DFT results

r2SCAN on HSE06 geometries run on tetragonal rutile SnO₂, zinc–vacancy defect pair (Zn_Sn–V_O), charge +1, spin 1/2, about Cs symmetry, nucleus: Sn with 6 O at 2.02 to 2.15 Å, 2.15 Å from the atom with the most spin (remark: the isotropic part lacks core polarization) finished: isotropic ¹¹⁹Sn hyperfine coupling a = 154 MHz, axial ¹¹⁹Sn hyperfine coupling b (A∥ = a + 2b) = 5.43 MHz